{"formula": "Nd2Co3Si5", "sg": "Ibam", "xc": "GGA-PBE", "lattice constant a [Å]": 9.649, "lattice constant b [Å]": 11.45, "lattice constant c [Å]": 5.669}
{"formula": "V6CN5", "sg": "P2/m, No. 10", "case": "+2% biaxial strain in the (001) plane", "xc": "r²SCAN", "lattice constant a [Å]": 5.137, "lattice constant b [Å]": 2.961, "lattice constant c [Å]": 7.035, "density [g/cm³]": 6.016, "mean distance to the nearest neighbour [Å]": 2.048, "shortest distance from N to its first shell of neighbours [Å]": 2.055}
{"formula": "HfFe2InSb", "sg": "I4mm", "xc": "GGA-PBE", "lattice constant a [Å]": 3.748, "lattice constant c [Å]": 13.49, "density [g/cm³]": 9.231, "mean distance to the nearest neighbour [Å]": 2.702}
{"formula": "Nb4CN3", "sg": "P3m1, No. 156", "case": "-0.75% biaxial strain in the (0001) plane", "xc": "GGA-PBE", "lattice constant a [Å]": 3.194, "lattice constant c [Å]": 12.04, "density [g/cm³]": 6.647, "mean distance to the nearest neighbour [Å]": 2.005, "shortest distance from Nb to its first shell of neighbours [Å]": 1.976, "longest distance from Nb to its first shell of neighbours [Å]": 2.119}